Formula; Symmetry; System; observed; Functional; Remark; Result
diamond-cubic Ge; Fd-3m; W on Ge's site, neutral, 2 unpaired electrons; -; r²SCAN; -; W off-site displacement Δr 0.00 Å
flat, uncovered (20-1) face of CuAl in the C2/m structure, ending in a layer of Cu atoms; -; cut with its top layer 0.84 Å above the next (Al) layer, primitive surface cell, cell with β = 125°; -; r²SCAN; -; change in the topmost interlayer distance, relative to its unrelaxed value -50.2 %
[Fe(C5H9NO2)(OH)(H2O)4]²⁺ complex in water; -; "octahedral, sextet, ligand bound by 1 carboxyl O, protonated at amine N; ligand, in any protonation state: L-prolinate"; -; ωB97M-V/SMD//B3LYP-D4 with no outer waters; -; "Wiberg bond order between iron and the coordinated carboxyl oxygen 0.31; Fe–OH Wiberg bond index 0.68; lowest Fe–O(H2O) WBI 0.15; highest Wiberg bond index (WBI) between Fe and a coordinated water molecule 0.22"
oxygen-doped wurtzite AlN (6.25% of the anion sites) with 2.08% compensating cation vacancies; -; (0001) film under -1% biaxial epitaxial strain, Al47N45O3 cell; -; r²SCAN; not checked against measurements; "ε_⊥^S (static, E ⊥ c) 7.43; static dielectric constant along c at fixed strain 9.01"
a free-standing (111) film of 5 cation layers cut from monoclinic (P21/c) Hf0.5Zr0.5O2; -; Hf and Zr in alternate planes, with 1 × (3 O replaced by 2 N) on each face per 49 Å² cell; -; r2SCAN+rVV10; not checked against measurements; "distance between cation planes 1 and 2, counting from the side with the higher vacuum potential 2.797 Å; distance between cation planes 2 and 3, counting from the side with the higher vacuum potential 2.825 Å; distance between cation planes 3 and 4, counting from the side with the higher vacuum potential 2.830 Å; distance between cation planes 4 and 5, counting from the side with the higher vacuum potential 2.753 Å"
zircon-type ZrSiO4; -; point defect As_{Zr}; -; HSE06; -; "nearest-neighbour As–O distance, charge state +1 1.85 Å; As dopant offset from the lattice site at q = +1 0.41 Å; nearest-neighbour As–O distance, charge state -1 1.96 Å; As dopant offset from the lattice site at q = -1 0.28 Å"
Si(111)-H surface with 10.4 nm⁻² of additional adsorbed H on top of one H per top Si atom; -; 1.15 nm² slab cell; -; HSE06//r2SCAN+rVV10; "a rebuilt layer, which a real surface needn't reach; r2SCAN+rVV10 missed its lab check on level shifts"; vacuum-level shift ΔE_vac from the unmodified surface, with the slab-interior potential as reference 0.00 eV
TeEt2 adsorbed on hydroxylated α-Al2O3(0001), with 15.3 bridging OH per nm²; -; associative (non-dissociative) adsorption at 0.73 nm⁻²; -; r2SCAN+rVV10; -; "E_def,surf 0.04 eV; adsorbate strain energy (distortion/interaction analysis) 0.06 eV; interaction energy of the deformed adsorbate and surface -0.79 eV; dispersion component of the adsorption energy from the nonlocal correlation functional -0.39 eV"
O substituting for N at the 180° domain wall on (10-10) in wurtzite AlN; -; IDB* (zigzag), biaxial (0001) strain of +2%, defect charge state +1, areal density on the wall 1/(93 Å²), wall motion with no bowing or kinks allowed; -; r2SCAN on r2SCAN+rVV10 geometries; "not checked against measurements; uncorrected for its images' field, which can attract the wall"; "barrier to the wall stepping through the defect in the more favourable direction 2.382 eV; migration barrier for the domain-wall step through the defect, harder direction 2.562 eV; overall energy barrier for the domain wall to pass the defect, easier direction 2.662 eV; maximum cumulative energy rise as the domain wall passes the defect, harder direction 2.677 eV"
bare Cu(111) slab; -; "reaction [C4H9S]* + Hf(OtBu)4 → OtBu* + [C4H9S]Hf(OtBu)3* (Hf(OtBu)4 = tetrakis(tert-butoxo)hafnium) at a full inhibitor layer of butanethiol (bound by BuSH → C4H9S* + ½ H2; 6.1 per nm²), in-plane cell area 1.48 nm²"; -; optB88-vdW//r2SCAN+rVV10; "not checked against measurements; a product has no bond to the surface, and might desorb; a surface atom is drawn up, over an unknown barrier"; "reaction energy before product desorption, relative to the separated reactants 1.37 eV; energy of the separated products relative to the separated reactants 4.05 eV"
surface decomposition of SiHI2* to SiHI* + I* on the Si termination of tetragonal-phase WSi2(112); -; -; -; rev-vdW-DF2; not checked against measurements; ΔE_rxn (species adsorbed separately) -0.55 eV
gaseous GaFBr; -; name: bromofluorogallium; -; binary-encounter-Bethe (BEB) theory on Hartree-Fock orbitals with an ωB97M-V threshold; not checked against measurements; "Maxwell-averaged electron ionisation rate coefficient ⟨σv⟩ at T_e = 2 eV 1.9e-16 m³/s; Maxwell-averaged electron ionisation rate coefficient ⟨σv⟩ at T_e = 3 eV 1.6e-15 m³/s; Maxwell-averaged electron ionisation rate coefficient ⟨σv⟩ at T_e = 5 eV 1e-14 m³/s; Maxwell-averaged electron ionisation rate coefficient ⟨σv⟩ at T_e = 10 eV 5.3e-14 m³/s"
Ge substituting for Al at the 180° domain wall on (10-10) in wurtzite AlN; -; zigzag inversion domain boundary (IDB*), charge state q = +1, one defect per 185 Å² of wall, planar wall motion; -; r2SCAN+rVV10; not checked against measurements; ΔE‡ for motion of the undefected domain wall, same area of wall 6.034 eV
Nb4BaO6; P4/mmm; -; a = 4.182, c = 8.213 Å (X-ray diffraction); r²SCAN; -; "lattice constant a 4.192 Å; c-axis lattice parameter 8.215 Å"
an O vacancy near the interface of SiO2 on Si3N4; -; 0.2 Å into the amorphous SiO2 from interface 2, at a site bonded to 2 Si; -; HISS; "one site in one model; shallow levels aren't counted; the defect moves or rebonds away from this site"; "stable charge state q at E_F = E_V (amorphous Si3N4) 2 e; equilibrium defect charge in the n-type limit, E_F = E_C of amorphous Si3N4 0.00 e"
the reaction CH2CF2* → CHCF2* + H* on Ir(111); -; -; -; rev-vdW-DF2; -; "C-H bond length in the transition state (breaking bond) 1.47 Å; ν‡ (magnitude of the imaginary frequency, fixed slab) 700 cm^-1; net adsorbate charge at the transition state from Bader analysis -0.34 e; zero-point vibrational energy correction to the forward reaction barrier -0.14 eV"